First-principles data

TiN(111), with a full layer of F in the places of the next N versus amorphous HfO2 with 6.7 OH per nm², initial uptake of MoO2Cl2 with no inhibitor, under 10 Pa of precursor by transition-state theory on optB88-vdW//r2SCAN+rVV10 (no better than guessing on published processes) (remark: r2SCAN+rVV10 missed its lab check on sticking probabilities; first steps on ideal surfaces, not a film's selectivity; one patch of a glass that a learned potential made; the limits are for a further step that takes 1 s or no time; this approach missed its lab check on selectivity; uptake on F-covered TiN is rough) → lower limit of log10 of the uptake rate on F-covered TiN over that on HfO2 (250 °C) -6.6, lower limit of log10 of the uptake rate on F-covered TiN over that on HfO2 (400 °C) -8.9, lower limit of log10 of the uptake rate on F-covered TiN over that on HfO2 (550 °C) -10.3, upper limit of log10 of the uptake rate on F-covered TiN over that on HfO2 (250 °C) -3.0, upper limit of log10 of the uptake rate on F-covered TiN over that on HfO2 (400 °C) -3.4, upper limit of log10 of the uptake rate on F-covered TiN over that on HfO2 (550 °C) -3.5